DFT results

Crystal  Space group  Case  Functional  Remark  Result
silanol-terminated SiO2 (α-cristobalite, (101) face) with 4.9 single ≡Si–OH sites per nm²  -  C atom (in a molecule with no bond to the surface; bonded to 2 H, O and C; one of 2 alike) of intact adsorbed ethylene glycol, surface concentration Γ = 0.61 nm⁻²  r²SCAN+rVV10  -  shortest C–H bond length 1.09 Å; length of the longest carbon–hydrogen bond 1.10 Å; bond length d(C-O) 1.43 Å; length of the C–C bond 1.52 Å; height h above the top non-H atom of the adsorbate-free slab 2.1 Å
beta-Ga2O3  C2/m  Fe on Ga's site, charge -1, spin 2, on the Ga site with 6 O at a mean 2.00 Å, about Cs symmetry, nucleus: Ga with 4 O at 1.81 to 1.87 Å, 3.34 Å from the atom with the most spin, mean of 2 alike  r²SCAN on HSE06 geometries  -  CQ(⁶⁹Ga) 18.6 MHz; Voronoi spin population of the atom 0.005 electrons
α-calcium difluoride  -  gallium substituting for calcium  HSE  -  distance between Ga and its nearest neighbor F in the -3 charge state 2.42 Å; off-center displacement of Ga (charge state -3) 0.81 Å
decomposition of adsorbed SiIN(C(CH3)(NCH3))(CH3) to adsorbed SiN(C(CH3)(NCH3))(CH3) and adsorbed I over the Co/Si-terminated (110) surface of CoSi2  -  -  r²SCAN+rVV10//rev-vdW-DF2  the same calculation in rev-vdW-DF2 missed its lab check; the barrier may be too low, as DFT didn't follow the whole path  activation barrier relative to the adsorbed reactant 0.31 eV
NH3_ad on the CoAl(110) facet terminated by both Al and Co and already bearing AlCl at a surface density of 6.6 nm⁻²  -  slab cell with a surface area of 0.91 nm²  rev-vdW-DF2  -  total net Bader charge summed over the adsorbate atoms 0.11 e; ΔΦ_ads -0.26 eV; top harmonic vibrational frequency of the adsorbed species 3418 cm⁻¹
single Pb atom on unsupported 1H-phase TaS2 monolayer with one substitutional O at an upper-face S site  -  where the adatom comes to rest after approaching the upper face  rev-vdW-DF2  -  Bader partial charge of lead 1.11 e; site-projected moment of Pb (Hirshfeld scheme) 0.00 μB; net spin moment 0.0 μB; distance of closest approach between Pb and O atoms 2.31 Å; distance of closest approach between Pb and S atoms 2.75 Å; distance of closest approach between Pb and Ta atoms 3.24 Å
In-Ga-Zn oxide (amorphous, 1:3:2 metal atomic ratio)  -  Ga atom (with a share of the trapped electrons; neighbours O at 1.90, 1.91 and 1.96 Å; nearest metal Zn at 2.43 Å; 1.75 Å from the defect) at an O vacancy with one H 3.9 Å away (charge -1; as H on metal; the missing O was bonded to 2 Ga and 1 Zn; the metals nearest to the vacant site are Zn at 1.2 Å, Ga at 1.8 Å, Ga at 2.2 Å, Zn at 3.1 Å and Zn at 3.6 Å)  r²SCAN  not checked against measurements; a learned potential made the glass; metals trap two of the electrons, and in HSE06 such forms are almost never as stable as charge +1; includes a lasting rearrangement of the glass; without the cell's charged background, about 0.2 eV higher per unit of positive charge; with the core hole its sign may differ  initial-state ΔBE(Ga 1s) vs. the Ga mean in the defect-free film -0.05 eV; initial-state Ga 1s core-level shift (CLS) from the same atom's binding energy in the pristine structure -0.07 eV
Al replacing Ru at the coincidence heterointerface of RuAl(110) and the Ta-terminated (0001) face of WC-prototype TaN  -  1.51 nm² per antisite atom, 6:10 surface unit cells, rotation angle 24.7°, misfit strains of 1.6% and -0.5% taken up by TaN  r²SCAN  not checked against measurements; an idealized interface, with no sites tried inside the TaN  segregation energy at the most stable site, relative to a substitutional site in bulk RuAl (negative = favorable segregation) 0.22 eV